First-principles data

RbKAu2SeS [Amm2], +1% biaxial strain in the (001) plane by r2SCAN (remark: without LO-TO splitting) => highest-frequency Γ mode without LO–TO splitting 320 cm^-1
SrPdCuGe2 [I-4m2], at 16 GPa by PBEsol (remark: without LO-TO splitting) => highest-frequency Γ mode without LO–TO splitting 276 cm^-1
HfPt2Ag [I4/mmm] by PET-OMat-S (machine-learned potential) => second-order elastic constant C44 103.9 GPa, Poisson's ratio νH in the Hill approximation 0.313, isotropic aggregate VP 4.210 km/s, S-wave velocity of the polycrystalline material 2.197 km/s, θD from the mean sound velocity 285.7 K
K3GeSe3 [C2/m], -2.4% biaxial strain in the (010) plane by r2SCAN => theoretical lowest direct bandgap 2.410 eV